DFT results

At the optB88-vdW level, ordered AuIn₀.₅Ga₀.₅Se₂ (#121) shows a formation energy of -0.26 eV/atom.